When La₂InSbO₇ in Imma is calculated with r2SCAN, the gap slope with pressure is 41.8 meV/GPa, the theoretical gap slope with log volume is -6.86 eV, the theoretical least direct gap slope with log volume is -6.86 eV and the hydrostatic bulk modulus is 164 GPa.